Simulation summary

Within HSE, Cd3BeSe4 in P-43m is found to have a lattice thermal conductivity along a at 300 K by the Boltzmann equation in HSE06 of 6.10 W/(m K), a lattice thermal conductivity along b at 300 K by the Boltzmann equation in HSE06 of 6.10 W/(m K), a lattice thermal conductivity along c at 300 K by the Boltzmann equation in HSE06 of 6.10 W/(m K), a free path beyond which half of the heat is carried at 300 K by the Boltzmann equation in HSE06 of 78.8 nm, a mean lattice thermal conductivity with one isotope of each element at 300 K by the Boltzmann equation in HSE06 of 6.33 W/(m K) and a share of the heat-carrying phonons' scattering that is by four-phonon collisions at 300 K by the Boltzmann equation in HSE06 of 17.6 %.
Within HSE, AgHf4N3 in R-3m (remark: without scattering by electrons; metallic, and in good metals electrons carry most of the heat; the lattice part leaves out scattering by electrons, so may be too high) is found to have a lattice thermal conductivity along a at 300 K by the Boltzmann equation in HSE06 of 8.36 W/(m K), a lattice thermal conductivity along b at 300 K by the Boltzmann equation in HSE06 of 8.36 W/(m K), a lattice thermal conductivity along c at 300 K by the Boltzmann equation in HSE06 of 2.58 W/(m K), a mean lattice thermal conductivity with one isotope of each element at 300 K by the Boltzmann equation in HSE06 of 6.65 W/(m K) and a lattice thermal conductivity in its best direction at 300 K by the Boltzmann equation in HSE06 of 8.36 W/(m K).
Within HSE, Gd3AlO in Pm-3m (remark: without scattering by electrons or spins, k-mesh untested; metallic, and in good metals electrons carry most of the heat; the lattice part leaves out scattering by electrons, so may be too high) is found to have a lattice thermal conductivity along a at 300 K by the Boltzmann equation in HSE06 of 7.32 W/(m K), a lattice thermal conductivity along b at 300 K by the Boltzmann equation in HSE06 of 7.32 W/(m K), a lattice thermal conductivity along c at 300 K by the Boltzmann equation in HSE06 of 7.32 W/(m K), a mean lattice thermal conductivity with one isotope of each element at 300 K by the Boltzmann equation in HSE06 of 7.46 W/(m K) and a lattice thermal conductivity in its best direction at 300 K by the Boltzmann equation in HSE06 of 7.32 W/(m K).
Within HSE, Ruddlesden-Popper Ba2SnO4 is found to have a lattice thermal conductivity along a at 300 K by the Boltzmann equation in HSE06 of 5.74 W/(m K), a lattice thermal conductivity along b at 300 K by the Boltzmann equation in HSE06 of 5.74 W/(m K), a lattice thermal conductivity along c at 300 K by the Boltzmann equation in HSE06 of 4.22 W/(m K), a free path beyond which half of the heat is carried at 300 K by the Boltzmann equation in HSE06 of 30.9 nm, a mean lattice thermal conductivity with one isotope of each element at 300 K by the Boltzmann equation in HSE06 of 5.26 W/(m K) and a share of the heat-carrying phonons' scattering that is by four-phonon collisions at 300 K by the Boltzmann equation in HSE06 of 11.1 %.
In3AlO6 in R-3 was studied in HSE, where its lattice thermal conductivity along a at 300 K by the Boltzmann equation in HSE06 equals 12.81 W/(m K), its lattice thermal conductivity along b at 300 K by the Boltzmann equation in HSE06 equals 12.81 W/(m K), its lattice thermal conductivity along c at 300 K by the Boltzmann equation in HSE06 equals 10.58 W/(m K), its free path beyond which half of the heat is carried at 300 K by the Boltzmann equation in HSE06 equals 125.9 nm, its mean lattice thermal conductivity with one isotope of each element at 300 K by the Boltzmann equation in HSE06 equals 12.07 W/(m K) and its share of the heat-carrying phonons' scattering that is by four-phonon collisions at 300 K by the Boltzmann equation in HSE06 equals 2.7 %.
Within HSE, Y2O3 in R-3c is found to have a lattice thermal conductivity along a at 300 K by the Boltzmann equation in HSE06 of 13.00 W/(m K), a lattice thermal conductivity along b at 300 K by the Boltzmann equation in HSE06 of 13.00 W/(m K), a lattice thermal conductivity along c at 300 K by the Boltzmann equation in HSE06 of 12.17 W/(m K), a free path beyond which half of the heat is carried at 300 K by the Boltzmann equation in HSE06 of 89.8 nm, a mean lattice thermal conductivity with one isotope of each element at 300 K by the Boltzmann equation in HSE06 of 12.72 W/(m K) and a share of the heat-carrying phonons' scattering that is by four-phonon collisions at 300 K by the Boltzmann equation in HSE06 of 3.0 %. Measurements on Y2O3 (Ia-3) find a thermal conductivity of 13.4 W/(m K) (single crystal, 298 K). Measurements on Y2O3 (cubic, Ia-3) find a thermal conductivity of 13.4 W/(m K) (single crystal).
Within HSE, NdBiO2Cl2 in P4mm is found to have a lattice thermal conductivity along a at 300 K by the Boltzmann equation in HSE06 of 3.72 W/(m K), a lattice thermal conductivity along b at 300 K by the Boltzmann equation in HSE06 of 3.72 W/(m K), a lattice thermal conductivity along c at 300 K by the Boltzmann equation in HSE06 of 1.02 W/(m K), a free path beyond which half of the heat is carried at 300 K by the Boltzmann equation in HSE06 of 7.4 nm, a mean lattice thermal conductivity with one isotope of each element at 300 K by the Boltzmann equation in HSE06 of 2.84 W/(m K) and a share of the heat-carrying phonons' scattering that is by four-phonon collisions at 300 K by the Boltzmann equation in HSE06 of 9.7 %.
YS2 in C2/m was studied in HSE, where its lattice thermal conductivity along a at 300 K by the Boltzmann equation in HSE06 equals 9.33 W/(m K), its lattice thermal conductivity along b at 300 K by the Boltzmann equation in HSE06 equals 7.48 W/(m K), its lattice thermal conductivity along c at 300 K by the Boltzmann equation in HSE06 equals 8.01 W/(m K), its free path beyond which half of the heat is carried at 300 K by the Boltzmann equation in HSE06 equals 35.0 nm, its mean lattice thermal conductivity with one isotope of each element at 300 K by the Boltzmann equation in HSE06 equals 8.29 W/(m K) and its share of the heat-carrying phonons' scattering that is by four-phonon collisions at 300 K by the Boltzmann equation in HSE06 equals 4.0 %.
CaZrSi2O7 in C2 was studied in HSE, where its lattice thermal conductivity along a at 300 K by the Boltzmann equation in HSE06 equals 3.36 W/(m K), its lattice thermal conductivity along b at 300 K by the Boltzmann equation in HSE06 equals 2.65 W/(m K), its lattice thermal conductivity along c at 300 K by the Boltzmann equation in HSE06 equals 4.13 W/(m K), its free path beyond which half of the heat is carried at 300 K by the Boltzmann equation in HSE06 equals 7.1 nm, its mean lattice thermal conductivity with one isotope of each element at 300 K by the Boltzmann equation in HSE06 equals 3.37 W/(m K) and its share of the heat-carrying phonons' scattering that is by four-phonon collisions at 300 K by the Boltzmann equation in HSE06 equals 20.5 %.
Pr2TiO5 in Pnma was studied in HSE, where its lattice thermal conductivity along a at 300 K by the Boltzmann equation in HSE06 equals 3.97 W/(m K), its lattice thermal conductivity along b at 300 K by the Boltzmann equation in HSE06 equals 7.47 W/(m K), its lattice thermal conductivity along c at 300 K by the Boltzmann equation in HSE06 equals 3.46 W/(m K), its free path beyond which half of the heat is carried at 300 K by the Boltzmann equation in HSE06 equals 42.9 nm, its mean lattice thermal conductivity with one isotope of each element at 300 K by the Boltzmann equation in HSE06 equals 4.98 W/(m K) and its share of the heat-carrying phonons' scattering that is by four-phonon collisions at 300 K by the Boltzmann equation in HSE06 equals 4.6 %.
Mg2CdZnS4 in I-42m was studied in HSE, where its lattice thermal conductivity along a at 300 K by the Boltzmann equation in HSE06 equals 11.54 W/(m K), its lattice thermal conductivity along b at 300 K by the Boltzmann equation in HSE06 equals 11.54 W/(m K), its lattice thermal conductivity along c at 300 K by the Boltzmann equation in HSE06 equals 8.66 W/(m K), its free path beyond which half of the heat is carried at 300 K by the Boltzmann equation in HSE06 equals 143.1 nm, its mean lattice thermal conductivity with one isotope of each element at 300 K by the Boltzmann equation in HSE06 equals 10.92 W/(m K) and its share of the heat-carrying phonons' scattering that is by four-phonon collisions at 300 K by the Boltzmann equation in HSE06 equals 9.7 %.
CeVO4Cl in C2/m was studied in HSE, where its lattice thermal conductivity along a at 300 K by the Boltzmann equation in HSE06 equals 2.81 W/(m K), its lattice thermal conductivity along b at 300 K by the Boltzmann equation in HSE06 equals 2.47 W/(m K), its lattice thermal conductivity along c at 300 K by the Boltzmann equation in HSE06 equals 3.07 W/(m K), its free path beyond which half of the heat is carried at 300 K by the Boltzmann equation in HSE06 equals 14.2 nm, its mean lattice thermal conductivity with one isotope of each element at 300 K by the Boltzmann equation in HSE06 equals 2.81 W/(m K) and its share of the heat-carrying phonons' scattering that is by four-phonon collisions at 300 K by the Boltzmann equation in HSE06 equals 10.5 %.
KScGe2O6 in C2/c was studied in HSE, where its lattice thermal conductivity along a at 300 K by the Boltzmann equation in HSE06 equals 5.10 W/(m K), its lattice thermal conductivity along b at 300 K by the Boltzmann equation in HSE06 equals 4.91 W/(m K), its lattice thermal conductivity along c at 300 K by the Boltzmann equation in HSE06 equals 5.95 W/(m K), its free path beyond which half of the heat is carried at 300 K by the Boltzmann equation in HSE06 equals 33.0 nm, its mean lattice thermal conductivity with one isotope of each element at 300 K by the Boltzmann equation in HSE06 equals 5.36 W/(m K) and its share of the heat-carrying phonons' scattering that is by four-phonon collisions at 300 K by the Boltzmann equation in HSE06 equals 5.0 %.
Within HSE, Sc7Au2Te2 in Imm2 (remark: without scattering by electrons; metallic, and in good metals electrons carry most of the heat; the lattice part leaves out scattering by electrons, so may be too high) is found to have a lattice thermal conductivity along a at 300 K by the Boltzmann equation in HSE06 of 1.93 W/(m K), a lattice thermal conductivity along b at 300 K by the Boltzmann equation in HSE06 of 2.02 W/(m K), a lattice thermal conductivity along c at 300 K by the Boltzmann equation in HSE06 of 1.68 W/(m K), a mean lattice thermal conductivity with one isotope of each element at 300 K by the Boltzmann equation in HSE06 of 1.88 W/(m K) and a lattice thermal conductivity in its best direction at 300 K by the Boltzmann equation in HSE06 of 2.02 W/(m K).
CaNb2O4 in Pbcm was studied in HSE, where its lattice thermal conductivity along a at 300 K by the Boltzmann equation in HSE06 equals 36.14 W/(m K), its lattice thermal conductivity along b at 300 K by the Boltzmann equation in HSE06 equals 11.31 W/(m K), its lattice thermal conductivity along c at 300 K by the Boltzmann equation in HSE06 equals 31.99 W/(m K), its free path beyond which half of the heat is carried at 300 K by the Boltzmann equation in HSE06 equals 67.3 nm, its mean lattice thermal conductivity with one isotope of each element at 300 K by the Boltzmann equation in HSE06 equals 27.02 W/(m K) and its share of the heat-carrying phonons' scattering that is by four-phonon collisions at 300 K by the Boltzmann equation in HSE06 equals 2.8 %.
Cs2ZnSnTe4 in I-42m was studied in HSE, where its lattice thermal conductivity along a at 300 K by the Boltzmann equation in HSE06 equals 0.38 W/(m K), its lattice thermal conductivity along b at 300 K by the Boltzmann equation in HSE06 equals 0.38 W/(m K), its lattice thermal conductivity along c at 300 K by the Boltzmann equation in HSE06 equals 1.50 W/(m K), its free path beyond which half of the heat is carried at 300 K by the Boltzmann equation in HSE06 equals 7.2 nm, its mean lattice thermal conductivity with one isotope of each element at 300 K by the Boltzmann equation in HSE06 equals 0.76 W/(m K) and its share of the heat-carrying phonons' scattering that is by four-phonon collisions at 300 K by the Boltzmann equation in HSE06 equals 16.5 %.
Within HSE, orthorhombic CaZrO3 is found to have a lattice thermal conductivity along a at 300 K by the Boltzmann equation in HSE06 of 3.93 W/(m K), a lattice thermal conductivity along b at 300 K by the Boltzmann equation in HSE06 of 4.60 W/(m K), a lattice thermal conductivity along c at 300 K by the Boltzmann equation in HSE06 of 4.51 W/(m K), a free path beyond which half of the heat is carried at 300 K by the Boltzmann equation in HSE06 of 26.0 nm, a mean lattice thermal conductivity with one isotope of each element at 300 K by the Boltzmann equation in HSE06 of 4.38 W/(m K) and a share of the heat-carrying phonons' scattering that is by four-phonon collisions at 300 K by the Boltzmann equation in HSE06 of 15.2 %. As measured, it has a thermal conductivity of 4.6 W/(m K) (commercial dielectric ceramic grade).
Within HSE, Cr2UO6 in P-31m (remark: without scattering by spins) is found to have a lattice thermal conductivity along a at 300 K by the Boltzmann equation in HSE06 of 23.81 W/(m K), a lattice thermal conductivity along b at 300 K by the Boltzmann equation in HSE06 of 23.81 W/(m K), a lattice thermal conductivity along c at 300 K by the Boltzmann equation in HSE06 of 25.86 W/(m K), a mean lattice thermal conductivity with one isotope of each element at 300 K by the Boltzmann equation in HSE06 of 24.59 W/(m K) and a lattice thermal conductivity in its best direction at 300 K by the Boltzmann equation in HSE06 of 25.86 W/(m K).
YAlN2 in Pmc2_1 was studied in HSE, where its lattice thermal conductivity along a at 300 K by the Boltzmann equation in HSE06 equals 30.91 W/(m K), its lattice thermal conductivity along b at 300 K by the Boltzmann equation in HSE06 equals 12.16 W/(m K), its lattice thermal conductivity along c at 300 K by the Boltzmann equation in HSE06 equals 22.06 W/(m K), its free path beyond which half of the heat is carried at 300 K by the Boltzmann equation in HSE06 equals 72.6 nm, its mean lattice thermal conductivity with one isotope of each element at 300 K by the Boltzmann equation in HSE06 equals 21.72 W/(m K) and its share of the heat-carrying phonons' scattering that is by four-phonon collisions at 300 K by the Boltzmann equation in HSE06 equals 4.8 %.
Within HSE, AlV3O9 in C2/c is found to have a lattice thermal conductivity along a at 300 K by the Boltzmann equation in HSE06 of 1.98 W/(m K), a lattice thermal conductivity along b at 300 K by the Boltzmann equation in HSE06 of 1.72 W/(m K), a lattice thermal conductivity along c at 300 K by the Boltzmann equation in HSE06 of 1.94 W/(m K), a free path beyond which half of the heat is carried at 300 K by the Boltzmann equation in HSE06 of 1.9 nm, a mean lattice thermal conductivity with one isotope of each element at 300 K by the Boltzmann equation in HSE06 of 1.88 W/(m K) and a share of the heat-carrying phonons' scattering that is by four-phonon collisions at 300 K by the Boltzmann equation in HSE06 of 39.6 %.
Within HSE, CaAl2O4 in P21/m is found to have a lattice thermal conductivity along a at 300 K by the Boltzmann equation in HSE06 of 20.89 W/(m K), a lattice thermal conductivity along b at 300 K by the Boltzmann equation in HSE06 of 15.45 W/(m K), a lattice thermal conductivity along c at 300 K by the Boltzmann equation in HSE06 of 11.87 W/(m K), a free path beyond which half of the heat is carried at 300 K by the Boltzmann equation in HSE06 of 38.9 nm, a mean lattice thermal conductivity with one isotope of each element at 300 K by the Boltzmann equation in HSE06 of 16.09 W/(m K) and a share of the heat-carrying phonons' scattering that is by four-phonon collisions at 300 K by the Boltzmann equation in HSE06 of 3.7 %.
Within HSE, MgTa2O6 in Pbcn is found to have a lattice thermal conductivity along a at 300 K by the Boltzmann equation in HSE06 of 5.28 W/(m K), a lattice thermal conductivity along b at 300 K by the Boltzmann equation in HSE06 of 3.51 W/(m K), a lattice thermal conductivity along c at 300 K by the Boltzmann equation in HSE06 of 5.74 W/(m K), a free path beyond which half of the heat is carried at 300 K by the Boltzmann equation in HSE06 of 35.1 nm, a mean lattice thermal conductivity with one isotope of each element at 300 K by the Boltzmann equation in HSE06 of 4.87 W/(m K) and a share of the heat-carrying phonons' scattering that is by four-phonon collisions at 300 K by the Boltzmann equation in HSE06 of 6.5 %.
Dy2Sn2O7 in Fd-3m was studied in HSE, where its lattice thermal conductivity along a at 300 K by the Boltzmann equation in HSE06 equals 2.33 W/(m K), its lattice thermal conductivity along b at 300 K by the Boltzmann equation in HSE06 equals 2.33 W/(m K), its lattice thermal conductivity along c at 300 K by the Boltzmann equation in HSE06 equals 2.33 W/(m K), its free path beyond which half of the heat is carried at 300 K by the Boltzmann equation in HSE06 equals 15.8 nm, its mean lattice thermal conductivity with one isotope of each element at 300 K by the Boltzmann equation in HSE06 equals 2.34 W/(m K) and its share of the heat-carrying phonons' scattering that is by four-phonon collisions at 300 K by the Boltzmann equation in HSE06 equals 26.3 %.
ordered Ga0.5Al0.5Sb in R3m was studied in HSE, where its lattice thermal conductivity along a at 300 K by the Boltzmann equation in HSE06 equals 44.15 W/(m K), its lattice thermal conductivity along b at 300 K by the Boltzmann equation in HSE06 equals 44.15 W/(m K), its lattice thermal conductivity along c at 300 K by the Boltzmann equation in HSE06 equals 41.85 W/(m K), its free path beyond which half of the heat is carried at 300 K by the Boltzmann equation in HSE06 equals 992.3 nm, its mean lattice thermal conductivity with one isotope of each element at 300 K by the Boltzmann equation in HSE06 equals 44.37 W/(m K) and its share of the heat-carrying phonons' scattering that is by four-phonon collisions at 300 K by the Boltzmann equation in HSE06 equals 16.8 %.
Within HSE, 8H-BaMnO3 in P63/mmc (remark: without scattering by spins) is found to have a lattice thermal conductivity along a at 300 K by the Boltzmann equation in HSE06 of 3.36 W/(m K), a lattice thermal conductivity along b at 300 K by the Boltzmann equation in HSE06 of 3.36 W/(m K), a lattice thermal conductivity along c at 300 K by the Boltzmann equation in HSE06 of 4.39 W/(m K), a mean lattice thermal conductivity with one isotope of each element at 300 K by the Boltzmann equation in HSE06 of 3.75 W/(m K) and a lattice thermal conductivity in its best direction at 300 K by the Boltzmann equation in HSE06 of 4.39 W/(m K).
Within HSE, CuGa2AsSe2 in I-4m2 is found to have a lattice thermal conductivity along a at 300 K by the Boltzmann equation in HSE06 of 9.78 W/(m K), a lattice thermal conductivity along b at 300 K by the Boltzmann equation in HSE06 of 9.78 W/(m K), a lattice thermal conductivity along c at 300 K by the Boltzmann equation in HSE06 of 6.28 W/(m K), a free path beyond which half of the heat is carried at 300 K by the Boltzmann equation in HSE06 of 123.9 nm, a mean lattice thermal conductivity with one isotope of each element at 300 K by the Boltzmann equation in HSE06 of 8.73 W/(m K) and a share of the heat-carrying phonons' scattering that is by four-phonon collisions at 300 K by the Boltzmann equation in HSE06 of 13.5 %.
Within HSE, YMoN3 in C2/c is found to have a lattice thermal conductivity along a at 300 K by the Boltzmann equation in HSE06 of 6.28 W/(m K), a lattice thermal conductivity along b at 300 K by the Boltzmann equation in HSE06 of 5.06 W/(m K), a lattice thermal conductivity along c at 300 K by the Boltzmann equation in HSE06 of 9.60 W/(m K), a free path beyond which half of the heat is carried at 300 K by the Boltzmann equation in HSE06 of 36.4 nm, a mean lattice thermal conductivity with one isotope of each element at 300 K by the Boltzmann equation in HSE06 of 7.06 W/(m K) and a share of the heat-carrying phonons' scattering that is by four-phonon collisions at 300 K by the Boltzmann equation in HSE06 of 4.0 %.
Within HSE, KTmO2 in R-3m is found to have a lattice thermal conductivity along a at 300 K by the Boltzmann equation in HSE06 of 12.87 W/(m K), a lattice thermal conductivity along b at 300 K by the Boltzmann equation in HSE06 of 12.87 W/(m K), a lattice thermal conductivity along c at 300 K by the Boltzmann equation in HSE06 of 4.13 W/(m K), a free path beyond which half of the heat is carried at 300 K by the Boltzmann equation in HSE06 of 33.8 nm, a mean lattice thermal conductivity with one isotope of each element at 300 K by the Boltzmann equation in HSE06 of 10.02 W/(m K) and a share of the heat-carrying phonons' scattering that is by four-phonon collisions at 300 K by the Boltzmann equation in HSE06 of 8.9 %.
Ba2HfO4 in I4/mmm was studied in HSE, where its lattice thermal conductivity along a at 300 K by the Boltzmann equation in HSE06 equals 4.20 W/(m K), its lattice thermal conductivity along b at 300 K by the Boltzmann equation in HSE06 equals 4.20 W/(m K), its lattice thermal conductivity along c at 300 K by the Boltzmann equation in HSE06 equals 3.13 W/(m K), its free path beyond which half of the heat is carried at 300 K by the Boltzmann equation in HSE06 equals 18.1 nm, its mean lattice thermal conductivity with one isotope of each element at 300 K by the Boltzmann equation in HSE06 equals 3.85 W/(m K) and its share of the heat-carrying phonons' scattering that is by four-phonon collisions at 300 K by the Boltzmann equation in HSE06 equals 17.7 %.
MgCd2Te3 in Cc was studied in HSE, where its lattice thermal conductivity along a at 300 K by the Boltzmann equation in HSE06 equals 4.81 W/(m K), its lattice thermal conductivity along b at 300 K by the Boltzmann equation in HSE06 equals 4.39 W/(m K), its lattice thermal conductivity along c at 300 K by the Boltzmann equation in HSE06 equals 4.83 W/(m K), its free path beyond which half of the heat is carried at 300 K by the Boltzmann equation in HSE06 equals 214.5 nm, its mean lattice thermal conductivity with one isotope of each element at 300 K by the Boltzmann equation in HSE06 equals 4.70 W/(m K) and its share of the heat-carrying phonons' scattering that is by four-phonon collisions at 300 K by the Boltzmann equation in HSE06 equals 19.0 %.
clinopyroxene MnGeO3 was studied in HSE (remark: without scattering by spins), where its lattice thermal conductivity along a at 300 K by the Boltzmann equation in HSE06 equals 3.71 W/(m K), its lattice thermal conductivity along b at 300 K by the Boltzmann equation in HSE06 equals 3.47 W/(m K), its lattice thermal conductivity along c at 300 K by the Boltzmann equation in HSE06 equals 5.36 W/(m K), its mean lattice thermal conductivity with one isotope of each element at 300 K by the Boltzmann equation in HSE06 equals 4.39 W/(m K) and its lattice thermal conductivity in its best direction at 300 K by the Boltzmann equation in HSE06 equals 6.42 W/(m K).
CuZn3InS5 in P1 was studied in HSE, where its lattice thermal conductivity along a at 300 K by the Boltzmann equation in HSE06 equals 12.50 W/(m K), its lattice thermal conductivity along b at 300 K by the Boltzmann equation in HSE06 equals 11.18 W/(m K), its lattice thermal conductivity along c at 300 K by the Boltzmann equation in HSE06 equals 10.92 W/(m K), its free path beyond which half of the heat is carried at 300 K by the Boltzmann equation in HSE06 equals 282.6 nm, its mean lattice thermal conductivity with one isotope of each element at 300 K by the Boltzmann equation in HSE06 equals 11.62 W/(m K) and its share of the heat-carrying phonons' scattering that is by four-phonon collisions in HSE06 at 300 K equals 15.2 %.